DFT results

Task: estimate the rev-vdW-DF2 result for AuPSeS (P1) (remark: doubtful: it includes the strain energy of another functional's geometry).
Answer: ΔH_mix relative to AuPS2 (Cm) and AuPSe2 (Cm) 4.014 meV per atom